Computed values

ωB97M-V/SMD//B3LYP-D4 predicts that the third transition state in the aqueous oxidation of the Ge-Si bond of Ge(SiH3)(OH)2-SiH3 (a cluster model of SiGe) by HOCl (3 further explicit waters, etchant at 1 mol/L, multistep oxidation; at this point: Ge-O forms, Ge-Si breaks and O-Cl breaks) has a Wiberg bond order (WBO) of the germanium–silicon bond to the leaving group of 0.70, a net atomic charge of the germanium centre from intrinsic atomic orbitals of 0.73 e, an IAO partial charge of the leaving silicon atom of 0.68 e and a WBI of the forming Ge–O bond of 0.11.
ωB97M(2)//PBE0-D3(BJ) predicts that the gas-phase reaction Cu(nacnac)(C2Me2) → Cu(nacnac) + butyne (C2Me2: 2-butyne, butyne: 2-butyne, nacnac: N,N'-dimethyl-2,4-pentanediiminato) (remark: this method missed its lab check) has a bond dissociation enthalpy (BDE) at 298 K of 130.3 kJ/mol.